[ωB97M-V/SMD//B3LYP-D4 with 12 explicit outer waters plus a DLPNO-CCSD(T) correction found without them] the aqueous equilibrium [WO2Cl(OH)(H2O)2] ⇌ [WO2Cl(OH)2(H2O)]⁻ + H⁺ (remark: the same calculation in ωB97M-V/SMD missed its lab check; the method's mean absolute error on like measurements is 1.9 log units): pKa at 25 °C = 3.2
[LC-ωPBE-D3(BJ)/SMD//B3LYP-D4 with no outer waters and a literature proton hydration energy] the aqueous equilibrium [Cd(H2PO4)(H2O)5]⁺ ⇌ [Cd(HPO4)(H2O)5] + H⁺, ligand, in any protonation state: phosphate (remark: the same calculation in ωB97M-V/SMD missed its lab check; the method's mean absolute error on like measurements is 4.1 log units): pKa at 25 °C = 8.2
[ωB97M-V/C-PCM//B3LYP-D4 with no outer waters and a literature proton hydration energy] aqueous-phase deprotonation step [CdCl₂(H₂O)₄] → [CdCl₂(OH)(H₂O)₂]⁻ + H₂O + H⁺ (remark: the same calculation in ωB97M-V/SMD missed its lab check): pKa at 25 °C = 11.1
[ωB97M-V/C-PCM//B3LYP-D4 with no outer waters and a literature proton hydration energy] the aqueous equilibrium [VF5(OH)]⁻ ⇌ [VOF5]²⁻ + H⁺ (remark: the same calculation in ωB97M-V/SMD missed its lab check): pKa at 25 °C = -10.4
[DLPNO-CCSD(T)/CBS//B3LYP-D4 plus ωB97M-V/SMD solvation with no outer waters and a literature proton hydration energy] the aqueous equilibrium [Ge(C2O4)(OH)3(H2O)]⁻ ⇌ [Ge(C2O4)(OH)4]²⁻ + H⁺, ligand, in any protonation state: oxalate (remark: the same calculation in ωB97M-V/SMD missed its lab check; the method's mean absolute error on like measurements is 4.4 log units): pKa at 25 °C = 8.5
[ωB97M-V/C-PCM//B3LYP-D4 with no outer waters and a literature proton hydration energy] aqueous equilibrium [MoOCl(OH)3(H2O)]⁻ ⇌ [MoO2Cl(OH)2]²⁻ + H2O + H⁺ (remark: the same calculation in ωB97M-V/SMD missed its lab check): pKa at 25 °C = 15.2
[PBE0-D3(BJ)/SMD//B3LYP-D4 with 12 explicit outer waters] dissociation of [Mn(H₂O)₆]³⁺ into [Mn(OH)(H₂O)₅]²⁺ and H⁺ in water (remark: the same calculation in ωB97M-V/SMD missed its lab check; the method's mean absolute error on like measurements is 2.2 log units; a structure keeps a stray imaginary mode): pKa at 25 °C = -2.9
[PBE0-D3(BJ)/SMD//B3LYP-D4 with no outer waters and a literature proton hydration energy] aqueous-phase deprotonation step [MoO₂F₂(H₂O)₂] → [MoO₂F₂(OH)]⁻ + H₂O + H⁺ (remark: the same calculation in ωB97M-V/SMD missed its lab check; the method's mean absolute error on like measurements is 4.1 log units): pKa at 25 °C = 1.2
[ωB97M-V/C-PCM//B3LYP-D4 with no outer waters and a literature proton hydration energy] the aqueous equilibrium [Ni(C6H6O7)(H2O)3] ⇌ [Ni(C6H5O7)(H2O)3]⁻ + H⁺, ligand, in any protonation state: citrate (remark: the same calculation in ωB97M-V/SMD missed its lab check): pKa at 25 °C = 3.5
[r2SCAN-D4/SMD//B3LYP-D4 with no outer waters and a literature proton hydration energy] solution-phase equilibrium [VOF₂(H₂O)₃]⁺ ⇄ [VOF₂(OH)(H₂O)₂] + H⁺ (solvent: water) (remark: the same calculation in ωB97M-V/SMD missed its lab check; the method's mean absolute error on like measurements is 4.0 log units): pKa at 25 °C = -10.9
[DLPNO-CCSD(T)/CBS//B3LYP-D4 plus ωB97M-V/SMD solvation with no outer waters and a literature proton hydration energy] aqueous hydrolysis step [MoO₂F₂(OH)]⁻ + H₂O → [MoO₃F₂(H₂O)]²⁻ + H⁺ (remark: the same calculation in ωB97M-V/SMD missed its lab check; the method's mean absolute error on like measurements is 4.4 log units): pKa at 25 °C = 12.8
[r2SCAN-D4/SMD//B3LYP-D4 with 12 explicit outer waters] the aqueous equilibrium [Cu(C2H8N2)(H2O)]⁺ ⇌ [Cu(C2H8N2)(OH)] + H⁺, ligand, in any protonation state: ethylenediamine (remark: the same calculation in ωB97M-V/SMD missed its lab check; the method's mean absolute error on like measurements is 2.6 log units): pKa at 25 °C = 4.9
[ωB97M-V/SMD//B3LYP-D4 with 12 explicit outer waters] aqueous deprotonation step [CoF₄(H₂O)₂]⁻ → [CoF₄(OH)(H₂O)]²⁻ + H⁺ (remark: this method missed its lab check; the method's mean absolute error on like measurements is 1.6 log units): pKa at 25 °C = 7.1, standard Gibbs energy of reaction at 25 °C = 40.8 kJ/mol
[ωB97M-V/C-PCM//B3LYP-D4 with no outer waters and a literature proton hydration energy] aqueous-phase deprotonation step [Hf(C₃H₂O₄)(OH)₂(H₂O)₃] → [Hf(C₃H₂O₄)(OH)₃(H₂O)]⁻ + H₂O + H⁺, ligand, in any protonation state: malonate (remark: the same calculation in ωB97M-V/SMD missed its lab check): pKa at 25 °C = -0.4
[PBE0-D3(BJ)/SMD//B3LYP-D4 with 12 explicit outer waters] aqueous-phase deprotonation step [Nb(C₄H₄O₆)(OH)₃(H₂O)] → [NbO(C₄H₄O₆)(OH)₂]⁻ + H₂O + H⁺, ligand, in any protonation state: L-tartrate (remark: the same calculation in ωB97M-V/SMD missed its lab check; the method's mean absolute error on like measurements is 2.2 log units): pKa at 25 °C = 2.2
[PBE0-D3(BJ)/SMD//B3LYP-D4 with 12 explicit outer waters] aqueous hydrolysis step [Si(C₆H₄O₂)₂(OH)]⁻ + H₂O → [Si(C₆H₄O₂)₂(OH)₂]²⁻ + H⁺, ligand, in any protonation state: catecholate (remark: the same calculation in ωB97M-V/SMD missed its lab check; the method's mean absolute error on like measurements is 2.2 log units): pKa at 25 °C = 6.7
[r2SCAN-D4/SMD//B3LYP-D4 with no outer waters and a literature proton hydration energy] acid dissociation [Pd(NH₂OH)(H₂O)₃]²⁺ ⇌ [Pd(NH₂OH)(OH)(H₂O)₂]⁺ + H⁺ in water, ligand, in any protonation state: hydroxylamine (remark: the same calculation in ωB97M-V/SMD missed its lab check; the method's mean absolute error on like measurements is 4.0 log units): pKa at 25 °C = -2.4
[PBE0-D3(BJ)/SMD//B3LYP-D4 with no outer waters and a literature proton hydration energy] aqueous equilibrium [VOF3(OH)(H2O)]⁻ ⇌ [VO2F3]²⁻ + H2O + H⁺ (remark: the same calculation in ωB97M-V/SMD missed its lab check; the method's mean absolute error on like measurements is 4.1 log units): pKa at 25 °C = 6.1
[PBE0-D3(BJ)/SMD//B3LYP-D4 with 12 explicit outer waters] ionization of [WOF₃(OH)(H₂O)] in water to its conjugate base [WO₂F₃(H₂O)]⁻ and H⁺ (remark: the same calculation in ωB97M-V/SMD missed its lab check; the method's mean absolute error on like measurements is 2.2 log units): pKa at 25 °C = 0.0
[PBE0-D3(BJ)/SMD//B3LYP-D4 with no outer waters and a literature proton hydration energy] solution-phase equilibrium [WO(OH)₂(H₂O)₃]⁺ ⇄ [WO(OH)₃(H₂O)₂] + H⁺ (solvent: water) (remark: the same calculation in ωB97M-V/SMD missed its lab check; the method's mean absolute error on like measurements is 4.1 log units): pKa at 25 °C = 0.2
[ωB97M-V/SMD//B3LYP-D4 with no outer waters and a literature proton hydration energy] acid dissociation C₄H₅O₄⁻ ⇌ C₄H₄O₄²⁻ + H⁺ in aqueous solution, ligand, in any protonation state: succinate (remark: this method missed its lab check; the method's mean absolute error on like measurements is 3.0 log units): pKa at 25 °C = 7.9, standard Gibbs energy of reaction at 25 °C = 44.9 kJ/mol
[r2SCAN-D4/SMD//B3LYP-D4 with no outer waters and a literature proton hydration energy] the aqueous equilibrium [Ge(C6H4O2)(OH)3]⁻ + H2O ⇌ [Ge(C6H4O2)(OH)4]²⁻ + H⁺, ligand, in any protonation state: catecholate (remark: the same calculation in ωB97M-V/SMD missed its lab check; the method's mean absolute error on like measurements is 4.0 log units): pKa at 25 °C = 15.1
[ωB97M-V/C-PCM//B3LYP-D4 with no outer waters and a literature proton hydration energy] aqueous-phase deprotonation step [Hf(C₄H₃O₆)(OH)(H₂O)₃] → [Hf(C₄H₃O₆)(OH)₂(H₂O)]⁻ + H₂O + H⁺, ligand, in any protonation state: L-tartrate (remark: the same calculation in ωB97M-V/SMD missed its lab check): pKa at 25 °C = -1.9
[LC-ωPBE-D3(BJ)/SMD//B3LYP-D4 with no outer waters and a literature proton hydration energy] ionization of [NbO(C₆H₅O₂)(OH)₂(H₂O)] in water to its conjugate base [NbO(C₆H₄O₂)(OH)₂(H₂O)]⁻ and H⁺, ligand, in any protonation state: catecholate (remark: the same calculation in ωB97M-V/SMD missed its lab check; the method's mean absolute error on like measurements is 4.1 log units): pKa at 25 °C = 2.1
[LC-ωPBE-D3(BJ)/SMD//B3LYP-D4 with no outer waters and a literature proton hydration energy] acid dissociation [Al(C₃H₃O₄)(H₂O)₄]²⁺ ⇌ [Al(C₃H₂O₄)(H₂O)₄]⁺ + H⁺ in water, ligand, in any protonation state: malonate (remark: the same calculation in ωB97M-V/SMD missed its lab check; the method's mean absolute error on like measurements is 4.1 log units): pKa at 25 °C = -4.2
[r2SCAN-D4/SMD//B3LYP-D4 with 12 explicit outer waters] [Ag(C₂H₃N₃)(H₂O)₂]⁺ = [Ag(C₂H₂N₃)(H₂O)] + H₂O + H⁺ (aqueous), ligand, in any protonation state: 1,2,4-triazole (remark: the same calculation in ωB97M-V/SMD missed its lab check; the method's mean absolute error on like measurements is 2.6 log units): pKa at 25 °C = 2.4
[r2SCAN-D4/SMD//B3LYP-D4 with no outer waters and a literature proton hydration energy] dissociation C₄H₅NO₂ ⇌ C₄H₄NO₂⁻ + H⁺ in water, ligand, in any protonation state: succinimidate (remark: the same calculation in ωB97M-V/SMD missed its lab check; the method's mean absolute error on like measurements is 3.4 log units): pKa at 25 °C = 12.6
[DLPNO-CCSD(T)/CBS//B3LYP-D4 plus ωB97M-V/SMD solvation with no outer waters and a literature proton hydration energy] aqueous-phase deprotonation step [MoO₂(O₂)(H₂O)₂] → [MoO₂(O₂)(OH)]⁻ + H₂O + H⁺, ligand, in any protonation state: peroxide (remark: the same calculation in ωB97M-V/SMD missed its lab check; the method's mean absolute error on like measurements is 4.4 log units): pKa at 25 °C = -3.2
[PBE0-D3(BJ)/SMD//B3LYP-D4 with no outer waters and a literature proton hydration energy] the aqueous equilibrium [Ni(OH)3(H2O)3]⁻ ⇌ [Ni(OH)4]²⁻ + 2 H2O + H⁺ (remark: the same calculation in ωB97M-V/SMD missed its lab check; the method's mean absolute error on like measurements is 4.1 log units): pKa at 25 °C = 15.5
[LC-ωPBE-D3(BJ)/SMD//B3LYP-D4 with no outer waters and a literature proton hydration energy] ionization of [GaF₃(H₂O)₃] in water to its conjugate base [GaF₃(OH)(H₂O)₂]⁻ and H⁺ (remark: the same calculation in ωB97M-V/SMD missed its lab check; the method's mean absolute error on like measurements is 4.1 log units): pKa at 25 °C = 8.6
[ωB97M-V/SMD//B3LYP-D4 with 12 explicit outer waters plus a DLPNO-CCSD(T) correction found without them] the aqueous equilibrium [Zn(C2H3O2)(H2O)5]⁺ ⇌ [Zn(C2H3O2)(OH)(H2O)3] + H2O + H⁺, ligand, in any protonation state: acetate (remark: the same calculation in ωB97M-V/SMD missed its lab check; the method's mean absolute error on like measurements is 1.9 log units): pKa at 25 °C = 7.6
[PBE0-D3(BJ)/SMD//B3LYP-D4 with no outer waters and a literature proton hydration energy] ionization of [VOF₃(HF)(H₂O)] in water to its conjugate base [VOF₄(H₂O)]⁻ and H⁺ (remark: the same calculation in ωB97M-V/SMD missed its lab check; the method's mean absolute error on like measurements is 4.1 log units): pKa at 25 °C = -8.5